| Compound | Space group | System | Functional | HSE06 gap at a Fock exchange fraction of 50% [eV] |
|---|---|---|---|---|
| In2SnTe | I-42d | share: 50 | HSE06 with 50% exact exchange | 0.98 |